Relaxed structures from a DFT study of P on Si's site next to a vacancy of C in SiC (F-43m); 3C polytype

They can include metastable forms, forms that only their symmetry keeps from distorting, and reference structures, such as a clean host or a free molecule. Many lattices were held, and may come from another functional. Learned potentials proposed many of the starting structures, and made any amorphous part.

A supercell with the defect (107 C, 1 P and 107 Si atoms, charge +2, net moment 1 μB), relaxed in HSE06:
215
Lattice="0 13.0701 0 -13.0701 0 0 0 0 13.0701" pbc="T T T"
Si -8.712 -0.001 0.004
Si -10.886 2.185 0.013
Si -6.539 2.179 -0.001
Si -8.71 4.357 -0.001
Si -8.716 8.713 -0.001
Si -10.891 10.89 0.004
Si -6.535 10.895 -0.001
Si -2.178 10.888 0
Si -0.005 13.063 0.013
C -11.985 1.093 1.139
C -7.623 1.089 1.091
C -3.242 1.116 1.099
C -9.802 3.263 1.093
C -5.447 3.27 1.086
C -12.009 5.421 1.099
C -7.626 5.444 1.089
C -3.279 5.458 1.066
C -9.811 7.615 1.091
C -5.449 7.627 1.085
C -1.092 7.625 1.086
C -11.981 9.801 1.091
C -7.624 9.802 1.089
C -3.267 9.804 1.089
C -9.801 11.979 1.092
C -5.437 11.989 1.091
C -1.085 11.98 1.093
Si -6.533 0 2.18
P -13.011 2.115 2.241
Si -8.705 2.174 2.183
Si -4.368 2.182 2.175
Si -10.887 4.343 2.172
Si -6.539 4.358 2.178
Si -2.248 4.429 2.196
Si -8.717 6.53 2.178
Si -0.003 6.548 2.174
Si -4.372 6.55 2.184
Si -10.891 8.712 2.179
Si -6.537 8.715 2.18
Si -2.179 8.718 2.178
Si -13.065 10.883 2.183
Si -8.708 10.887 2.183
Si -4.352 10.895 2.178
Si -10.865 13.043 2.209
Si -2.165 13.064 2.173
C -3.242 3.257 3.241
C -1.078 5.423 3.242
C -9.791 1.081 3.275
C -5.44 1.092 3.265
C -1.04 1.091 3.265
C -11.986 3.217 3.263
C -7.623 3.266 3.267
C -9.816 5.432 3.265
C -5.443 5.443 3.263
C -11.983 7.619 3.265
C -7.626 7.619 3.266
C -3.266 7.621 3.263
C -9.8 9.797 3.268
C -5.441 9.804 3.266
C -1.088 9.801 3.268
C -11.974 11.97 3.275
C -7.618 11.978 3.268
C -3.254 11.993 3.266
Si -4.354 0.001 4.355
Si -10.866 2.147 4.383
Si -6.533 2.177 4.357
Si -2.165 2.184 4.363
Si -0.006 4.343 4.363
Si -8.713 4.352 4.357
Si -4.358 4.365 4.357
Si -10.893 6.532 4.355
Si -6.537 6.535 4.358
Si -2.188 6.537 4.358
Si -13.068 8.713 4.356
Si -8.711 8.709 4.359
Si -4.357 8.715 4.358
Si -10.882 10.879 4.366
Si -6.531 10.89 4.359
Si -2.174 10.89 4.358
Si -13.04 13.043 4.384
Si -8.7 13.06 4.366
C -7.618 1.088 5.448
C -3.254 1.091 5.434
C -9.801 3.264 5.447
C -5.437 3.265 5.438
C -1.085 3.263 5.447
C -11.983 5.432 5.433
C -7.626 5.442 5.442
C -3.264 5.441 5.441
C -9.805 7.618 5.444
C -5.445 7.623 5.443
C -1.087 7.616 5.438
C -11.98 9.797 5.448
C -7.622 9.8 5.445
C -3.265 9.804 5.443
C -5.44 11.983 5.444
C -1.086 11.978 5.448
C -11.974 1.081 5.457
C -9.798 11.976 5.45
Si -13.065 2.173 6.543
Si -8.708 2.173 6.54
Si -4.352 2.178 6.532
Si -10.891 4.352 6.536
Si -6.535 4.357 6.532
Si -2.178 4.357 6.539
Si -8.714 6.533 6.534
Si -4.359 6.537 6.534
Si 0.001 6.53 6.532
Si -10.889 8.709 6.537
Si -6.535 8.713 6.535
Si -2.179 8.713 6.532
Si -13.065 10.886 6.54
Si -8.709 10.887 6.539
Si -4.355 10.892 6.535
Si -10.882 13.06 6.548
Si -6.531 13.068 6.537
Si -2.174 13.069 6.536
C -9.8 1.088 7.63
C -5.441 1.091 7.622
C -1.088 1.089 7.626
C -11.981 3.266 7.625
C -7.624 3.267 7.624
C -3.267 3.267 7.622
C -9.806 5.443 7.623
C -5.447 5.446 7.62
C -1.089 5.444 7.622
C -11.983 7.619 7.622
C -7.626 7.623 7.623
C -3.268 7.625 7.62
C -9.803 9.8 7.626
C -5.445 9.804 7.623
C -1.088 9.802 7.624
C -11.98 11.978 7.63
C -7.622 11.981 7.627
C -3.265 11.984 7.623
Si -13.068 0 8.714
Si -10.891 2.177 8.714
Si -6.537 2.177 8.711
Si -2.179 2.178 8.709
Si -8.716 4.357 8.714
Si -4.361 4.359 8.706
Si 0 4.358 8.709
Si -10.89 6.535 8.711
Si -6.538 6.537 8.71
Si -2.18 6.54 8.706
Si -13.068 8.715 8.711
Si -8.713 8.713 8.714
Si -4.358 8.716 8.71
Si -10.889 10.89 8.717
Si -6.535 10.891 8.714
Si -2.179 10.894 8.713
Si -8.711 13.068 8.718
Si -4.357 13.069 8.711
C -11.983 1.092 9.807
C -7.626 1.091 9.808
C -3.266 1.093 9.805
C -9.811 3.266 9.811
C -5.449 3.271 9.8
C -1.092 3.27 9.802
C -11.985 5.444 9.805
C -7.629 5.446 9.801
C -3.273 5.452 9.794
C -9.806 7.623 9.804
C -5.449 7.627 9.8
C -1.093 7.628 9.799
C -11.983 9.804 9.808
C -7.626 9.804 9.804
C -3.268 9.807 9.801
C -9.805 11.983 9.808
C -5.445 11.984 9.804
C -1.087 11.989 9.811
Si -10.893 0.001 10.894
Si -8.717 2.179 10.897
Si -4.372 2.173 10.876
Si -0.003 2.182 10.879
Si -10.891 4.366 10.89
Si -6.542 4.359 10.887
Si -2.188 4.367 10.865
Si -8.714 6.537 10.889
Si -4.363 6.542 10.885
Si -13.065 6.551 10.875
Si -10.89 8.715 10.891
Si -6.538 8.716 10.89
Si -2.18 8.72 10.887
Si -8.713 10.892 10.893
Si -4.359 10.893 10.889
Si 0 10.895 10.896
Si -6.537 13.069 10.892
Si -2.188 13.068 10.89
C -9.816 1.091 11.994
C -5.443 1.093 11.983
C -1.078 1.115 12.004
C -12.008 3.258 12.005
C -7.626 3.267 11.982
C -3.279 3.291 11.969
C -9.807 5.442 11.985
C -5.453 5.452 11.975
C -1.112 5.459 11.967
C -11.985 7.621 11.983
C -7.628 7.625 11.981
C -3.274 7.632 11.975
C -9.806 9.804 11.984
C -5.447 9.807 11.981
C -1.089 9.804 11.982
C -11.983 11.993 11.994
C -7.626 11.984 11.984
C -3.264 11.985 11.985
Si -2.247 2.16 12.998
Si -13.057 4.428 12.999
Si -4.358 -0.001 13.061
Si -4.382 4.366 13.06
Si -10.891 6.536 13.06
Si -6.542 6.539 13.068
Si -2.188 6.561 13.059
Si -4.361 8.72 13.068
Si 0 8.718 13.069
